First-principles data

At the r2SCAN+rVV10 level, KAl₂GeAs(01-11) surface (#156) shows a specific surface energy of 0.55 J m⁻².